Calculated properties

* Ag2SO4 in Ccce: r2SCAN+D4, averaged at 300 K average hole effective mass 0.99 m0
* cubic Ba2LuNbO6 (barium lutetium niobium oxide) in Fm-3m: a calculation of effective masses (r2SCAN on HSE06's structure, without spin-orbit coupling) average hole effective mass 1.91 m0, electron DOS mass 5.15 m0, smallest principal value of the conduction-band effective mass tensor 0.76 m0, largest principal value of the conduction-band effective mass tensor 0.76 m0, energy separation to the next conduction band at the CBM 0.00 eV, DOS effective mass md* for holes 6.35 m0
* rhombohedral octalithium plumbate (Li8PbO6) in R-3: r2SCAN, averaged at 300 K average hole effective mass 2.49 m0
* rhombohedral BaPbSn2O6 (barium lead tin oxide) in R3: a calculation of effective masses (r2SCAN on HSE06's structure, without spin-orbit coupling) average hole effective mass 2.57 m0, electron DOS mass 0.53 m0, smallest principal value of the conduction-band effective mass tensor 0.54 m0, largest principal value of the conduction-band effective mass tensor 0.54 m0, energy separation to the next conduction band at the CBM 1.88 eV, DOS effective mass md* for holes 7.19 m0
* rhombohedral Ra2AcTaO6 (radium actinium tantalum oxide) in R-3: a calculation of effective masses (r2SCAN on HSE06's structure, without spin-orbit coupling) average hole effective mass 1.73 m0, electron DOS mass 2.03 m0, smallest principal value of the conduction-band effective mass tensor 0.73 m0, largest principal value of the conduction-band effective mass tensor 0.73 m0, energy separation to the next conduction band at the CBM 1.38 eV, DOS effective mass md* for holes 8.75 m0
* cubic lithium zinc phosphide (LiZnP) in F-43m: r2SCAN, averaged at 300 K average hole effective mass 0.37 m0
* orthorhombic distrontium germanide: r2SCAN+rVV10, averaged at 300 K average hole effective mass 0.621 m0
* Sr4As2O in I4/mmm: a calculation of effective masses (r2SCAN on HSE06's structure, without spin-orbit coupling) average hole effective mass 0.97 m0, electron DOS mass 0.35 m0, smallest principal value of the conduction-band effective mass tensor 0.24 m0, largest principal value of the conduction-band effective mass tensor 0.89 m0, energy separation to the next conduction band at the CBM 0.63 eV, DOS effective mass md* for holes 2.76 m0
* trigonal YGeSbO6 in P312: a calculation of effective masses (r2SCAN on HSE06's structure, without spin-orbit coupling) average hole effective mass 4.62 m0, electron DOS mass 0.43 m0, smallest principal value of the conduction-band effective mass tensor 0.41 m0, largest principal value of the conduction-band effective mass tensor 0.51 m0, energy separation to the next conduction band at the CBM 2.76 eV, DOS effective mass md* for holes 14.20 m0
* orthorhombic BaCdS2 (barium cadmium sulfide) in Pnma: r2SCAN, averaged at 300 K average hole effective mass 1.10 m0
* trigonal KLiAl2Sb2 (potassium lithium aluminum antimonide) in P3m1: r2SCAN, averaged at 300 K average hole effective mass 0.38 m0
* tetragonal CsMnAs (cesium manganese arsenide) in P4/nmm: r2SCAN+rVV10, averaged at 300 K average hole effective mass 0.90 m0